r2SCAN shifted to the HSE06 gap with spin–orbit coupling gives Ba2GaBiO (P2_1/m) a zero-frequency electronic refractive index of 3.50, an ε_inf of 12.2, a refractive index at 589 nm of 3.39, a birefringence in the long-wavelength limit of 1.003, a birefringence (λ = 589 nm) of 0.990 and a photon energy hν at the 1 per micron onset of direct absorption of 0.51 eV.